{"formula": "V3WAl2C2", "sg": "P3m1, #156", "xc": "PET-OMAD-S (machine-learned potential)", "lowest zone-center optical phonon frequency (negative if imaginary) [cm⁻¹]": 85.41}
{"formula": "In2SnMoO8", "sg": "Cmmm", "xc": "PBEsol", "lowest zone-center optical phonon frequency (negative if imaginary) [cm⁻¹]": -48.77}
{"formula": "NbVMn2", "sg": "P4/mmm, #123", "xc": "r2SCAN", "lowest zone-center optical phonon frequency (negative if imaginary) [cm⁻¹]": 149.1}
{"formula": "AgCu2", "sg": "P3112", "xc": "MACE-MPA-0 (machine-learned potential)", "lowest zone-center optical phonon frequency (negative if imaginary) [cm⁻¹]": 64.47}
{"formula": "BaAgSn", "sg": "P4/nmm", "xc": "SevenNet-l3i5 (machine-learned potential)", "lowest zone-center optical phonon frequency (negative if imaginary) [cm⁻¹]": 29.21}
{"formula": "Mg2IrSi2", "sg": "P4/mbm", "xc": "PBEsol", "lowest zone-center optical phonon frequency (negative if imaginary) [cm⁻¹]": 54.48}
{"formula": "Ta4VGe3", "sg": "I4/mcm, #140", "xc": "PET-OMAD-S (machine-learned potential)", "lowest zone-center optical phonon frequency (negative if imaginary) [cm⁻¹]": 77.04}
{"formula": "CaRuCoSi2", "sg": "I-4m2, #119", "xc": "PET-OMat-S (machine-learned potential)", "lowest zone-center optical phonon frequency (negative if imaginary) [cm⁻¹]": 180.3}
{"formula": "AgCo2NiF8", "sg": "Cmmm, #65", "xc": "SevenNet-0 (machine-learned potential)", "remark": "not the ground state", "lowest zone-center optical phonon frequency (negative if imaginary) [cm⁻¹]": 53.35}
{"formula": "TaRu2In", "sg": "P4/mmm, #123", "xc": "PET-MAD-S 1.6 (machine-learned potential)", "lowest zone-center optical phonon frequency (negative if imaginary) [cm⁻¹]": 107.5}
{"formula": "AuSbTe", "sg": "C2/c, #15", "xc": "PBEsol", "remark": "doubtful: it relaxed to a cell whose proportions differ from the given one's by over 8%", "lowest zone-center optical phonon frequency (negative if imaginary) [cm⁻¹]": 35.65}
{"formula": "Fe3Ir", "sg": "R-3m, #166", "xc": "PBEsol", "lowest zone-center optical phonon frequency (negative if imaginary) [cm⁻¹]": 111.7}